{"formula": "densified non-crystalline SiO₂", "case": "one HF molecule, TS geometry at one supercell's bottleneck, ringed by 10 Si and 10 O atoms and centred 2.1 Å from the nearest atom of the empty host, with a closest H–O contact of 1.61 Å", "xc": "r²SCAN+rVV10", "remark": "the glass is a bond-switching model", "highest harmonic frequency of the guest (host atoms fixed) [cm⁻¹]": 3500, "ω_harm of the guest (2nd highest mode, fixed host) [cm⁻¹]": 790, "3rd highest harmonic vibrational wavenumber of the guest in the rigid glass [cm⁻¹]": 610, "4th highest guest harmonic frequency in the frozen-host approximation [cm⁻¹]": 330, "5th highest guest harmonic frequency in the frozen-host approximation [cm⁻¹]": 190}
{"formula": "organosilicate glass (SiCOH) with two methyl groups to three Si (modelled as Si27C18O45H54)", "case": "one Cl2 molecule, at one cell's lowest site, centred 2.29 Å from the nearest atom of the undisturbed glass, closest contact Cl to O 2.71 Å, at rest", "xc": "r²SCAN+rVV10", "remark": "the glass is a bond-switching model; for the intact gas, which may also react with the glass", "highest harmonic frequency of the guest (host atoms fixed) [cm⁻¹]": 520, "ω_harm of the guest (2nd highest mode, fixed host) [cm⁻¹]": 130, "3rd highest harmonic vibrational wavenumber of the guest in the rigid glass [cm⁻¹]": 100, "4th highest guest harmonic frequency in the frozen-host approximation [cm⁻¹]": 80, "5th highest guest harmonic frequency in the frozen-host approximation [cm⁻¹]": 70, "6th highest guest harmonic frequency in the frozen-host approximation [cm⁻¹]": 40}